r²SCAN with HSE06 band edges run on Mg2SiO4 (space group P-3m1), aluminum substitutional on magnesium, 3f site at (0.5, 0, 0.5), at the chemical potential limit giving the lowest defect formation energy (remark: further charges may be stable) finished: defect formation energy with EF halfway between the VBM and CBM = -0.27 eV
r²SCAN run on Ta2Bi4O11 (space group P-1), neutral tantalum vacancy, 2i, frac. coords. 0.41 0.2 0.69, μ_Ta at the Ta-rich limit finished: defect formation energy (no ionic relaxation) = 20.18 eV
r²SCAN run on In2MnTi6 (space group P-62m) finished: energy above the convex hull = 55 meV per atom
r²SCAN with HSE06 band edges run on t-HfO2, nitrogen substitutional on oxygen, in the growth regime where the defect forms most readily (remark: further charges may be stable) finished: defect formation energy with EF halfway between the VBM and CBM = 1.19 eV
HSE run on AgGeSiP3 (space group Cm), Sr on Ag's site (remark: further charges may be stable) finished: (+/-) CTL above the VBM = 0.11 eV, (+/-) CTL below the CBM = 0.20 eV
r²SCAN+rVV10 run on AuCs6I2Br3 (space group C2/m) finished: principal component of the electric field gradient at the gold site = 1.16 ×10²¹ V/m², asymmetry parameter of the electric field gradient at Au = 0.98, Au quadrupolar coupling magnitude = 15.4 MHz, Au NQR frequency ν_NQR (highest line) = 8.84 MHz
r²SCAN with HSE06 band edges run on SnTiO4 (space group Cm), aluminum substitutional on titanium, Wyckoff position 2a at (0, 0, 0), chemical potentials most favourable to the defect finished: formation energy at the VBM for charge state 0 = 1.52 eV
r²SCAN+SOC run on FeV8 (space group I4/mmm) finished: MCA constant = 0.024 MJ/m³, MCA energy = 0.0035 meV per magnetic atom, μ₀H_K = 0.29 T, dimensionless magnetic hardness (κ) = 0.83, theoretical limit of the magnetic energy product (BH)_max = 9 kJ/m³
r²SCAN shifted to the HSE06 gap run on NpPaO4 (space group R-3m) finished: refractive index for 589 nm light polarised normal to the c axis = 2.38, refractive index along the c axis at 589 nm = 3.57
r²SCAN+U run on Ba2CuPuO6 (space group I4/m) finished: size of the spin moment per copper atom with spin-orbit interaction included = 0.60 μ_B, size of the spin moment per plutonium atom with spin-orbit interaction included = 0.25 μ_B
r²SCAN run on SnPaLi2Se4 (space group P2/m) finished: average volume of lithium atoms by Bader partitioning = 4.3 Å3, average volume of protactinium atoms by Bader partitioning = 21.5 Å3, average volume of tin atoms by Bader partitioning = 22.9 Å3, average volume of selenium atoms by Bader partitioning = 36.0 Å3
r²SCAN with HSE06 band edges run on chalcopyrite BeGeP2, native germanium interstitial, in the growth regime where the defect forms most readily (remark: further charges may be stable) finished: defect formation energy with EF halfway between the VBM and CBM = 4.86 eV
r²SCAN run on MnNdSi (space group P4/nmm) finished: N(EF) = 0.18 per eV per atom
r²SCAN+SOC run on Al2Ir2CoFeV2 (space group P-4m2) finished: orbital moment of V for c-axis magnetisation = -0.014 μ_B, orbital moment of Fe for c-axis magnetisation = 0.035 μ_B, orbital moment of Co for c-axis magnetisation = 0.025 μ_B, orbital moment μL of Fe for spins parallel to the a axis = 0.023 μ_B, orbital moment μL of Co for spins parallel to the a axis = 0.026 μ_B
r²SCAN+SOC run on Ga2Hf (space group I41/amd), hole-type charge carriers (remark: The undoped crystal's own electrons and holes change the coefficient by 10 μV/K or more up to 10²¹ per cm³ at 300 K, up to 10²¹ at 600 K and up to 10²¹ at 900 K, and the second set's often at heavier doping and lower temperature too. Those values hang on the overlap, and on giving electrons and holes the same relaxation time. HSE06 gives these bands no gap) finished: (PF/τ)_max (300 K) = 1.1 ×10¹⁰ W/(m K² s)
r²SCAN+rVV10 run on NbAs (001) on a CoAsS (010) substrate (remark: this method failed a lab check: work of separation) finished: interfacial work of separation = 1.47 J/m²
r²SCAN run on RuCo3Hf2 (space group R-3m) finished: spin stiffness D = 538 meV Å², Aex = 10 pJ/m
r²SCAN+rVV10 run on ZnAgTe2 (space group I-42d) finished: root-mean-square displacement of silver along the c axis at 298 K = 0.180 Å, rms vibrational amplitude of silver in a direction perpendicular to c at 298 K = 0.162 Å, root-mean-square displacement of zinc along the c axis at 298 K = 0.180 Å, rms vibrational amplitude of zinc in a direction perpendicular to c at 298 K = 0.162 Å, root-mean-square displacement of tellurium along the c axis at 298 K = 0.158 Å, rms vibrational amplitude of tellurium in a direction perpendicular to c at 298 K = 0.150 Å
HSE06+SOC run on CuRbO (space group I4/mmm), hole-type charge carriers (remark: The holes are so heavy that they may hop rather than move in bands, which the calculation assumes) finished: S (900 K, doping 1e+18 cm⁻³) = 816 uV/K, S (900 K, doping 1e+19 cm⁻³) = 618 uV/K, S (900 K, doping 1e+20 cm⁻³) = 419 uV/K, S (900 K, doping 1e+21 cm⁻³) = 219 uV/K
r²SCAN+rVV10 run on I4/mmm Bi2O2Te(112) on P63mc InN(10-10) finished: dipole potential step across the interface = 0.02 eV
HSE run on Ir2Y5O12 (space group C2/m), (001) face, outermost layer Y, subsurface 2 O, from the bulk band edges finished: surface ionization energy = 2.41 eV
r²SCAN run on TiSi/In2AsP (001) interface finished: interfacial energy = 0.55 J/m²
HSE run on Zr6OsCl15 (space group Im-3m) finished: theoretical band gap = 0.13 eV
r²SCAN run on Ga3Zn4CuSr2 (space group P-4m2) finished: modulus of elasticity in shear = 23.4 GPa, elastic anisotropy index Aᵁ = 0.96